Simulation summary

* monoclinic ZnWO4: GW (G0W0 from HSE06) computed bandgap energy 4.9 eV
* CuC3N4H5S (space group P21/c): HSE06 computed bandgap energy 3.8 eV
* AgTa2F12 (space group P-1): HSE06 computed bandgap energy 3.2 eV
* MnGaAl (space group Amm2): r2SCAN computed bandgap energy 0.0 eV
* Ba3Nb2O7 (space group I4/mmm): r2SCAN computed bandgap energy 0.0 eV
* BaCd2Cl6 (space group P-31m): HSE06 computed bandgap energy 5.4 eV
* KAuTl4 (space group Pmma): r2SCAN computed bandgap energy 0.0 eV
* Ca2Pd4Ge3 (space group Cmce): r2SCAN computed bandgap energy 0.0 eV